## interstitially incorporated O2 molecule in amorphous InGaZnO4 prepared by melt quenching at 3 K/ps, site beside a cavity, triplet O2 when q = 0, no metal–O bond at either end, n-type limit with E_F at the CBM, vs. O2 gas
DFT-HSE06 results
remark: a learned potential made the glass; not checked against measurements, and a related check on crystals missed; without dispersion; one site in one model
formation energy at charge 0: 0.90 eV
formation energy at charge -1: 0.30 eV
formation energy at charge -2: -0.05 eV

## O vacancy near the interface of amorphous HfO2 on single-layer MoS2, in a-HfO2, 3.1 Å from interface 1, site bonded to 3 Hf, E_F at the monolayer MoS2 VBM, referenced to molecular O2
r2SCAN+rVV10 results
remark: one site in one model; a lower structure may be missing; not checked against measurements
formation energy of the defect with charge q = +2: 2.12 eV